tetragonal As2BaCoMo (space group I-4m2, No. 119)
functional: r²SCAN
cell volume per atom: 21.4 Å3/atom

Na2SrZnSb2 (space group Pmn21)
functional: r²SCAN
cell volume per atom: 28.9 Å3/atom

monoclinic BF5In2 (space group C2/m, No. 12)
functional: r²SCAN
cell volume per atom: 16.5 Å3/atom

trigonal HLaLiSb (space group P3m1, No. 156)
functional: r²SCAN
cell volume per atom: 19.4 Å3/atom